Simulation summary

ZrTiGe2Si2 [C2], (100) surface, 4.4 Å film | r2SCAN meta-GGA | surface energy: 1.2 J m-2
scandium yttrium nitride (Sc$_{2}$YN$_{3}$) [I4/mmm, No. 139], (1 1 0) surface plane, t$_{film}$ = 9.3 Å | PET-OMat-S (machine-learned potential) | surface energy: 1.0 J m-2
LuNi2B2C [I4/mmm], (100) surface, 5.1 Å film | r2SCAN meta-GGA | surface energy: 2.5 J m-2
(0 0 1) C54 TiSi$_{2}$ surface, t$_{film}$ = 4.3 Å | r2SCAN meta-GGA | surface energy: 1.9 J m-2